pristine Al(111), C atom (in C6H7; bonded to H and 2 C, and to Al of the surface; one of 4 alike) of reacted Pt(MeCp)Me3 (split into C3H9Pt (on Al) and C6H7 (on Al)), θ = 0.91 nm⁻² by r2SCAN+rVV10 (remark: other products may be lower) -> C–H bond length 1.08 Å, minimum C–C bond length 1.41 Å, longest C–C bond 1.42 Å, C(adsorbate)-Al(surface) bond distance 2.30 Å, height relative to the topmost heavy atom of the surface before adsorption 3.7 Å
NH-terminated TiN(111) (1 ML of NH on the sites of the next N layer), C atom (in C9H21O3Ti; bonded to 3 H and C; one of 6 alike) of the adsorbed product of the step N-H* + Ti(OiPr)4 → N-Ti(OiPr)3* + iPrOH, θ = 1.08 nm⁻² by r2SCAN+rVV10 (remark: an idealized termination; the product may have lower forms) -> C–H bond length 1.09 Å, r(C-C) 1.52 Å, height relative to the topmost heavy atom of the surface before adsorption 3.6 Å
α-cristobalite SiO$_{2}$(101) with 4.9 Q³ silanols/nm², C atom (in C8H17FeN2; bonded to 3 H and C; C-C 1.50 Å) of the adsorbed product of the step O-H* + Fe(iPr-amd)2 → O-Fe(iPr-amd)* + HiPr-amd (iPr-amd = N,N'-diisopropylacetamidinato), θ = 0.61 nm⁻² by r2SCAN+rVV10 (remark: the product may have lower forms) -> C–H bond length 1.09 Å, height relative to the topmost heavy atom of the surface before adsorption 3.9 Å
CoSi$_{2}$(111) (bare, Si-Co-Si termination), C atom (bonded to H, 2 C and Zr) of intact adsorbed ZrCp(NMe2)3, θ = 0.91 nm⁻² by r2SCAN+rVV10 (remark: partly dissociated, with a bond stretched by over 18%) -> C–H bond length 1.09 Å, r(C-C) 1.45 Å, C–Zr bond length 2.47 Å, height relative to the topmost heavy atom of the surface before adsorption 4.3 Å
pristine AlN (10$\bar{1}$0) facet, C atom (bonded to H, 2 C and Co; one of 5 alike) of intact adsorbed CoCp(CO)2, θ = 1.08 nm⁻² by r2SCAN+rVV10 -> C–H bond length 1.08 Å, minimum C–C bond length 1.41 Å, longest C–C bond 1.43 Å, C–Co bond length 2.11 Å, height relative to the topmost heavy atom of the surface before adsorption 4.4 Å
HfO$_{2}$(001) (monoclinic, fluorinated, bridging F: 7.6 nm⁻²), C atom (bonded to H and 2 C) of intact adsorbed hexafluoroacetylacetone (enol), θ = 0.95 nm⁻² by r2SCAN+rVV10 (remark: one of several forms of this termination; the surface is metastable, as it has a lower form; at best metastable, as a reacted form is lower) -> C–H bond length 1.08 Å, minimum C–C bond length 1.34 Å, longest C–C bond 1.49 Å, height relative to the topmost heavy atom of the surface before adsorption 1.9 Å
diamond(111) slab whose top C atoms each bear a single H, C atom (in C2H5Zn; bonded to 3 H and C) of the adsorbed product of the step C-H* + ZnEt2 → C-ZnEt* + C2H6, θ = 1.14 nm⁻² by r2SCAN+rVV10 (remark: the product may have lower forms) -> C–H bond length 1.09 Å, r(C-C) 1.53 Å, height relative to the topmost heavy atom of the surface before adsorption 4.3 Å
bare β-Si$_{3}$N$_{4}$ (10$\bar{1}$0) surface, C atom (bonded to H, 2 C and Ru; one of 10 alike) of intact adsorbed RuCp2, θ = 0.76 nm⁻² by r2SCAN+rVV10 -> C–H bond length 1.08 Å, r(C-C) 1.42 Å, C–Ru bond length 2.22 Å, height relative to the topmost heavy atom of the surface before adsorption 3.3 Å
H/Ru(0001) (1 ML, fcc hollow), C atom (in a molecule with no bond to the surface; bonded to H, O and 2 C) of intact adsorbed AlMe2(OiPr), θ = 0.99 nm⁻² by r2SCAN+rVV10 (remark: at best metastable, as a reacted form is lower) -> C–H bond length 1.12 Å, C–O bond length 1.39 Å, r(C-C) 1.52 Å, height relative to the topmost heavy atom of the surface before adsorption 3.5 Å
Si$_{0.5}$Ge$_{0.5}$(100) with all dimers as OH–Si–Ge–H, alternating in orientation along the row, C atom (in C5H13AlO; bonded to H, O and 2 C) of reacted AlMe2(OiPr) (turned into C5H14AlO2 (with OH from the slab, on Si)), θ = 0.82 nm⁻² by r2SCAN+rVV10 (remark: one random arrangement of the alloy; other products may be lower) -> C–H bond length 1.09 Å, C–O bond length 1.50 Å, r(C-C) 1.51 Å, height relative to the topmost heavy atom of the surface before adsorption 0.7 Å
bare β-Ga2O3(010), C atom (in CH3; bonded to 3 H, and to Ga of the surface) of reacted AlMe2(OiPr) (split into C4H10AlO (on Ga and O) and CH3 (on Ga)), coverage 0.73 per nm² by r2SCAN+rVV10 (remark: the surface is metastable, as it has a lower form; other products may be lower) -> C–H bond length 1.09 Å, C(adsorbate)-Ga(surface) bond distance 1.94 Å, height relative to the topmost heavy atom of the surface before adsorption 1.5 Å
Mo(110) with one threefold-site O atom per two top-layer Mo atoms (2×1 periodicity), C atom (in C11H19O2; bonded to H and 2 C) of reacted 2,2,6,6-tetramethyl-3,5-heptanedione (enol) (split into C11H19O2 (on Mo) and H (on O)), θ = 0.55 nm⁻² by r2SCAN+rVV10 (remark: other products may be lower) -> C–H bond length 1.08 Å, r(C-C) 1.39 Å, height relative to the topmost heavy atom of the surface before adsorption 2.5 Å
α-Al$_{2}$O$_{3}$ (0001) (hydroxylated, bridging OH: 15.3 nm⁻²), C atom (in C10H14IrO4; bonded to H and 2 C; C-C 1.40 to 1.42 Å) of the adsorbed product of the step O-H* + Ir(acac)3 → O-Ir(acac)2* + Hacac, θ = 0.73 nm⁻² by r2SCAN+rVV10 (remark: the product may have lower forms) -> C–H bond length 1.08 Å, height relative to the topmost heavy atom of the surface before adsorption 4.2 Å
clean anatase TiO$_{2}$(101) surface, C atom (in C9H21O3Ti; bonded to 3 H and C; one of 6 alike) of the adsorbed product of the step Ti(OiPr)4 → Ti(OiPr)3* + OiPr*, θ = 0.86 nm⁻² by r2SCAN+rVV10 (remark: the product may have lower forms) -> C–H bond length 1.09 Å, r(C-C) 1.51 Å, height relative to the topmost heavy atom of the surface before adsorption 3.1 Å
F-covered Si(100)-p(2×1) with all dimers doubly occupied (one F per dimer Si), C atom (in C6H16NSi; bonded to 3 H and C; one of 4 alike) of reacted SiH3(NiPr2) (split into C6H16FNSi (with F from the slab, with no bond to the surface) and H (on Si)), θ = 0.85 nm⁻² by r2SCAN+rVV10 (remark: other products may be lower) -> C–H bond length 1.09 Å, r(C-C) 1.53 Å, height relative to the topmost heavy atom of the surface before adsorption 2.2 Å
pristine Pd(111), C atom (in C6H14NSi; bonded to 3 H and C; one of 4 alike) of reacted SiH3(NiPr2) (split into C6H14NSi (on Pd) and 3 × H (on Pd)), θ = 0.95 nm⁻² by r2SCAN+rVV10 (remark: other products may be lower) -> C–H bond length 1.09 Å, r(C-C) 1.53 Å, height relative to the topmost heavy atom of the surface before adsorption 3.9 Å
hydroxylated monoclinic ZrO$_{2}$ ($\bar{1}$11) facet with 4.5 μ-OH groups per nm², C atom (bonded to H and 3 F) of intact adsorbed CHF3, θ = 0.75 nm⁻² by r2SCAN+rVV10 -> C–H bond length 1.09 Å, minimum C–F bond length 1.33 Å, max. C-F bond distance 1.37 Å, height relative to the topmost heavy atom of the surface before adsorption 1.6 Å
pristine W(110), C atom (bonded to H and 2 C, and to W of the surface; one of 2 alike) of intact adsorbed (benzene)(1,3-cyclohexadiene)ruthenium, θ = 0.88 nm⁻² by r2SCAN+rVV10 (remark: partly dissociated, with a bond stretched by over 18%) -> C–H bond length 1.09 Å, minimum C–C bond length 1.48 Å, longest C–C bond 1.49 Å, C(adsorbate)-W(surface) bond distance 2.28 Å, height relative to the topmost heavy atom of the surface before adsorption 2.3 Å